Simulation summary

r2SCAN predicts that Ti4RuGe [Cmc21] has a magnetic moment of 0.00 μB per atom.